{"compound": "Sc4SbTe3", "space_group": "Cmmm", "method": "a calculation of the electrons' pair interaction (RPA screening on LDA's bands)", "Coulomb parameter μ": 0.29}
{"compound": "tantalum cobalt carbide (Ta4CoC2)", "space_group": "#63", "method": "a calculation of the electrons' pair interaction (RPA screening on LDA's bands)", "Coulomb parameter μ": 0.34}
{"compound": "rock-salt ScS", "space_group": "Fm-3m", "method": "a calculation of the electrons' pair interaction (RPA screening on LDA's bands)", "Coulomb parameter μ": 0.27}